DFT results

(001)-oriented monoclinic HfO₂ with an aminated surface of 3.8 NH₂ bridges and 3.8 OH bridges per nm², MoO2Cl2 adsorbed on a full inhibitor layer of aniline (bound by aniline + NH2* → C6H6N* + NH3; 3.8 per nm²), less one molecule per cell,, lateral cell area: 1.06 nm²
functional: transition-state theory on r²SCAN+rVV10
remark: not checked against measurements; the slab has a lower form; with estimated vibrations
activation energy of non-dissociative desorption at 400 °C (Arrhenius): 1.56 eV
log₁₀ of the Arrhenius prefactor for desorption of the intact molecule, in s⁻¹, at 400 °C: 18.6
log10(k_des/s⁻¹) for molecular desorption at 250 °C: 3.5
log10(k_des/s⁻¹) for molecular desorption at 400 °C: 6.9
log10(k_des/s⁻¹) for molecular desorption at 550 °C: 9.0

Ru (0001), bare, reaction HfCp(NMe2)3 → Hf(C5H5)(NMe2)2* + NMe2* (HfCp(NMe2)3 = (cyclopentadienyl)tris(dimethylamido)hafnium) at a full inhibitor layer of butyltrihydroxysilane (bound by Si(nBu)(OH)3 → SiC4H11O3* + ½ H2; 5.1 per nm²), 1.57 nm² supercell, gas pressure 10 Pa
functional: transition-state theory on optB88-vdW//r²SCAN+rVV10
remark: not checked against measurements; a surface atom is drawn up, over an unknown barrier; from a constrained structure, not a true saddle; with estimated vibrations
log10(k/s⁻¹) from the adsorbed state at 250 °C: -44.9

amorphous WO3 with 4.1 OH per nm² (a model of tungsten's native oxide), reaction O-H* + MoO2Cl2 → O-MoO2Cl* + HCl at a full inhibitor layer of butylphosphonic acid (bound by BuPO3H2 + OH* → PC4H10O3* + H2O; 1.4 per nm²), 1.46 nm² cell, gas at 10 Pa
functional: transition-state theory on r²SCAN+rVV10
remark: not checked against measurements; an unconfirmed saddle; one patch of a glass that a learned potential made; with estimated vibrations
Arrhenius activation energy for reaction from the adsorbed state (400 °C): 0.47 eV
log10 of the attempt frequency for reaction from the adsorbed state in s⁻¹ at 400 °C: 13.2
log10(k/s⁻¹) from the adsorbed state at 400 °C: 9.7
log10 of the rate constant of the reverse reaction in s⁻¹ at 400 °C: 11.1
log10 of the reaction probability per surface collision at 400 °C: -3.1

amorphous Al2O3 with 7.2 OH per nm², reaction C6H15OSi* + H2 → C6H16OSi + H* at a full inhibitor layer of butyl(dimethylamino)dimethylsilane (bound by SiMe2(nBu)(NMe2) + H* → SiC6H15* + C2H7N; 2.7 per nm²), 1.11 nm² cell, gas at 10 Pa
functional: transition-state theory on ωB97M-V//r²SCAN+rVV10
remark: r2SCAN+rVV10 missed its lab check on layers' densities and losses; one patch of a glass that a learned potential made; the slab has a lower form
log10 of the net turnover frequency in s⁻¹ at 150 °C, neglecting competing reactions: -20.4
log10 of the net turnover frequency in s⁻¹ at 250 °C, neglecting competing reactions: -16.1
log10 of the net turnover frequency in s⁻¹ at 350 °C, neglecting competing reactions: -13.1
log10 of the net turnover frequency in s⁻¹ at 450 °C, neglecting competing reactions: -10.9

bare Cu(110), reaction C5H14NSi* → CH2* + C4H12NSi* at a full inhibitor layer of (dimethylamino)trimethylsilane (bound by SiMe3(NMe2) → SiC5H14N* + ½ H2; 1.9 per nm²), 1.08 nm² cell
functional: rev-vdW-DF2//r²SCAN+rVV10
remark: r2SCAN+rVV10 missed its lab check on layers' densities and losses; the saddle may be that of another motion
energy barrier: 1.36 eV

a-SiO₂ slab with 4.1 surface OH per nm², MoO2Cl2 adsorbed on a full inhibitor layer of (dimethylamino)dimethyl(3,3,3-trifluoropropyl)silane (bound by SiMe2(C2H4CF3)(NMe2) + H* → SiC5H10F3* + C2H7N; 2.1 per nm²), lateral cell area: 1.45 nm²
functional: r²SCAN+rVV10
remark: not checked against measurements; one patch of a glass that a learned potential made; the slab has a lower form
molecular adsorption energy (negative if bound): -0.55 eV

bare W(110), reaction Hf(NMe2)4 → C8H23HfN4* + H* (by C-H scission; Hf(NMe2)4 = tetrakis(dimethylamido)hafnium) at a full inhibitor layer of 1-hexene (bound by BuCHCH2 → C6H11* + ½ H2; 3.4 per nm²), 1.48 nm² cell
functional: r²SCAN+rVV10
remark: the inhibitors move aside, over an unknown barrier
length of the reacting C–H bond in the transition-state structure: 1.63 Å
length of the reacting H–W bond in the transition-state structure: 2.63 Å
length of the reacting C–W bond in the transition-state structure: 2.37 Å

model of the native oxide film on cobalt, wurtzite CoO(0001) with bridging OH at a surface density of 5.7 nm⁻², reaction Ru(tmm)(CO)3 → Ru(tmm)(CO)2* + CO (Ru(tmm)(CO)3 = tricarbonyl(trimethylenemethane)ruthenium) at a full inhibitor layer of butanethiol (bound by BuSH + OH* → C4H9S* + H2O; 5.7 per nm²), less one molecule per cell,, lateral cell area: 1.40 nm²
functional: optB88-vdW//r²SCAN+rVV10
remark: not checked against measurements; other bonds change too; this method nearly closes the oxide's gap
ΔE, separated reactants → adsorbed products: 1.41 eV
reaction energy between isolated reactants and isolated products: 1.64 eV